Simulation summary

Q: What does r2SCAN+rVV10 give for a Cl atom (bonded to 3 Rh of the surface) of reacted SiCl2 (split into ClSi (on Rh) and Cl (on Rh)) on bare Rh(111) (coverage 1.01 per nm²) (remark: other products may be lower)?
A: The minimum Cl–Rh bond distance to the substrate is 2.40 Å, the longest adsorbate–surface Cl–Rh bond is 2.45 Å and the height h above the top non-H atom of the adsorbate-free slab is 1.9 Å.